Computed values

Crystal, Symmetry, Method, Remark, Excess enthalpy over a mechanical mixture of C222 CdZn₂STe₂ and C222 CdZn₂SSe₂ [meV/atom]
Cd₂Zn₄S₂TeSe₃, C2, hybrid DFT (HSE06), -, 8.890
Cd₂Zn₄S₂Te₃Se, C2, DFT-LDA, doubtful: it includes the strain energy of another functional's geometry, 7.891